Simulation summary

crystal & space group & system & theory & remark & result \\
\hline
ScIr2Ga4 & R-3m & - & r2SCAN meta-GGA & - & calculated electronic band gap 0.00 eV \\
Al4SbAs3 & P-43m & - & DFT (PBEsol) & - & optical birefringence (extraordinary minus ordinary) 0.000 \\
Cd2ZnTe3 & P3m1 & +1% biaxial strain parallel to (0001) & SCAN & - & calculated electronic band gap 0.94 eV \\
MgAg2SiSe2S2 & Pc & - & PET-OMAD-S (machine-learned potential) & - & Voigt–Reuss–Hill shear modulus 15.41 GPa; aggregate Young's modulus Y (VRH) 42.13 GPa; max. Γ phonon freq. (computed cell) 503.1 cm-1; formation energy referenced to the Pmn21 phases of MgAg2SiSe4 and MgAg2SiS4 3.196 meV per atom; Voigt-Reuss-Hill Poisson ratio ν_VRH 0.367; polycrystalline longitudinal elastic wave velocity vl 4.033 km/s \\
InGa5P5Sb & P3m1 & - & PET-OMat-S (machine-learned potential) & - & frequency of the lowest Γ-point optical mode (negative values denote imaginary frequencies) 35.69 cm-1 \\
Cs2SrCl4 & I4/mmm & - & PBEsol+D3(BJ) & - & mean atomic volume 36.4 Å3/atom \\
Cd3IrAu2 & P4/mmm & - & r2SCAN meta-GGA & without LO-TO splitting & ω_max(Γ) 169 cm-1 \\
Mg2CdZnSeS3 & Cm & - & HSE06 hybrid DFT & doubtful: it includes the strain energy of another functional's geometry & formation energy referenced to the Cm phases of Mg2CdZnSe4 and Mg2CdZnS4 4.556 meV per atom \\
Pb3Ge5 & Amm2 & - & DFT (PBEsol) & - & bulk modulus B0 46 GPa \\
La3CuSnSe7 & P63 & -2.4% biaxial strain parallel to (0001) & DFT (PBEsol) & doubtful & relative permittivity εr (electronic contribution, averaged over directions) 9.840; static refractive index n(0) averaged over directions 3.137 \\
ZnAlGaSe3Te & P1 & - & rSCAN & doubtful: it includes the strain energy of another functional's geometry & formation energy referenced to the P1 phases of ZnAl2Se3Te and ZnGa2Se3Te 0.997 meV per atom \\
HfThCl8 & I-4m2 & - & DFT (PBEsol) & - & isotropic aggregate VS 2.183 km/s; elastic-constant Debye temperature TD 249.5 K \\